Computed values

* thermal ALD of ZrSi2 on Si-terminated ZrSi2(021) (axes c < a < b) from Zr(N(CH3)2)3Cp, then SiH3CH3, doses: 10 Pa for 2 s then 100 Pa for 10 s, with 5 s purges: a mean-field microkinetic model on RPBE//rev-vdW-DF2 (worse than guessing on published processes) (remark: this model missed its lab check; the model has no sink for the precursor's carbon, so any that stays limits growth; no growth of ZrSi2; that may be false, as this functional puts deposition too far uphill) net per-cycle Si growth at 100 °C 0.00 atoms/nm², net per-cycle Zr growth at 100 °C 0.00 atoms/nm², net per-cycle Si growth at 200 °C 0.00 atoms/nm², net per-cycle Zr growth at 200 °C 0.00 atoms/nm²
* thermal ALD of Ti5Si3 on Si/Ti-terminated Ti5Si3(0001) using TiF4, SiHCl3 and H2 in sequence, doses: 10 Pa for 2 s then 100 Pa for 10 s then 100 Pa for 10 s, with 5 s purges: a mean-field microkinetic model on RPBE//rev-vdW-DF2 (worse than guessing on published processes) (remark: this model missed its lab check; some by-products' volatility is assumed; etching; that may be false, as this functional puts deposition too far uphill) net per-cycle Si growth at 200 °C -0.21 atoms/nm², net per-cycle Ti growth at 200 °C -0.35 atoms/nm²